With r²SCAN+rVV10, we obtain for interstitial Na in In3AlAs4 (space group P-43m) (an ordered alloy) a Bader charge of the Na atom (defect charge +1) of 0.80 e.
Calculations on the point defect Naᵢ in paratellurite (tellurium dioxide) with r²SCAN (remark: this charge state isn't settled) yield a Bader charge of the Na atom (defect charge -1) of 0.85 e.
With r²SCAN+rVV10, we obtain for the point defect Na_Cd in wurtzite cadmium selenide (space group No. 186) a Bader charge of the Na atom (defect charge -1) of 0.83 e.
With r²SCAN, we obtain for the point defect Naᵢ in cubic yttria (space group No. 206) (remark: this charge state isn't settled) a Bader charge of the Na atom (defect charge +1) of 0.82 e and a Bader charge of the Na atom (defect charge -1) of 0.83 e.
With r²SCAN+rVV10, we obtain for the point defect Naᵢ in 3R-indium monoselenide a Bader charge of the Na atom (defect charge +1) of 0.85 e.
Calculations on the point defect Na_B in cubic boron arsenide (space group No. 216) with r²SCAN (remark: this charge state isn't settled) yield a Bader charge of the Na atom (defect charge 0) of 0.78 e.
With r²SCAN, we obtain for the point defect Naᵢ in Al₇GaN₈ (space group No. 8) (ordered alloy) a Bader charge of the Na atom (defect charge +1) of 0.76 e.
With r²SCAN, we obtain for Na on Si's site in diamond cubic Si (space group Fd-3m) (remark: may be far off, from a poor partition) a Bader charge of the Na atom (defect charge 0) of 0.79 e.